Calculated properties

[scalar-relativistic CCSD(T)] pair of neutral Ca and Sc atoms in vacuum, lowest electronic state found, relative to the separated-atom limit (remark: not checked against measurements; less sure, as one determinant describes the pair poorly): energy relative to the separated atoms at R = 0.6 Å = 541.1 eV, energy relative to the separated atoms at R = 2 Å = 3.621 eV, energy relative to the separated atoms at R = 2.2 Å = 2.494 eV
[r²SCAN] pentatitanium trisilicide (P6_3/mcm, #193), bound O–vacancy pair, with the vacancy on the Ti site,, the lowest of the inequivalent Ti sites, O next to 5 Ti, including the vacancy's formation, O taken from O2 gas, removed Ti referred to the pure element (remark: not checked against measurements; a site further from the vacancy may bind it more): solution energy without ZPE correction = -2.23 eV, E_sol (with ZPE) = -2.21 eV
[ωB97X-D3(BJ)] the gas-phase oxidative addition PtCl2(CO)2 + CH4 → PtH(CH3)Cl2(CO)2: Hirshfeld partial charge on the Pt atom of the first reactant = 0.33 e, d(C–H) of the reacting bond in the second reactant = 1.10 Å, C-H Mayer BO (reacting bond, reactant 2) = 1.00, Hirshfeld charge of the carbon atom in the second reactant = -0.17 e
[r2SCAN + a Boltzmann size-effect model] α-moly disilicide, (111)-oriented single crystal, current direction [1-10], completely diffuse boundary scattering at the surfaces (remark: not checked against measurements; its bulk resistivity comes from a calculation that missed its lab check): electrical resistivity at T = 295 K for a square cross-section interconnect line with 5 nm width = 94.0 uOhm cm, electrical resistivity at T = 295 K for a square cross-section interconnect line with 10 nm width = 58.8 uOhm cm, electrical resistivity at T = 295 K for a square cross-section interconnect line with 20 nm width = 39.6 uOhm cm